Calculated properties

## ordered PbSe$_{0.5}$S$_{0.5}$ [P-4m2]
SevenNet-0 (machine-learned potential) results
formation energy from the elements: -0.43 eV/atom